Compound, Space group, Case, Functional, Result
CsKCd2P2, "P-3m1, No. 164", -, HSE06, calculated min. direct gap 0.927 eV
schiavinatoite (BNbO4), -, -, r2SCAN, G_VRH 158.5 GPa; Hill-averaged Young's modulus 399.9 GPa; single-crystal elastic constant C11 543.4 GPa; single-crystal elastic constant C12 38.91 GPa; single-crystal elastic constant C13 193.0 GPa
TiP-type ZrAs, P63/mmc, +5.4% shear strain between [11-20] and [0001], r2SCAN, electron-phonon interaction constant lambda 0.267; electronic mean free path ℓ at 300 K 7.081 nm
PtCoSi2, "P21, No. 4", -, r2SCAN, "crystallographic density D_x 10.28 g/cm^3; average nearest-neighbor distance 2.340 angstrom; a-axis length 4.519 angstrom; length of lattice vector b 4.640 angstrom; c lattice constant 4.778 angstrom; ∠(a, c) of the conventional cell 91.29 degrees"